DFT results

formula, space group, functional, mean atomic volume [Å3/atom]
CuMg2InSe4, I-42m, r2SCAN, 25.4